Ti₂VS₄ (No. 12) by r²SCAN → maximum spin moment within an atomic sphere 1.99 Bohr magnetons
SrCu₄As₂ (No. 166) by r²SCAN → principal EFG component V_zz at the Sr site -2.55 ×10²¹ V/m², quadrupole asymmetry parameter for strontium 0.00, Sr NQCC (absolute value) 18.8 MHz, highest Sr NQR frequency 3.13 MHz, principal EFG component V_zz at the As site 0.10 ×10²¹ V/m², quadrupole asymmetry parameter for arsenic 0.00